Q: What does DFT-PBEsol give for NbCrSi (P-62m)?
A: The bulk modulus is 227 GPa.